According to r2SCAN, Sr3Ni2As3 [Cmcm] has an atomic volume of 23.0 Å³ per atom.
According to r2SCAN, Co5Al [Cmmm] has an atomic volume of 11.3 Å³ per atom.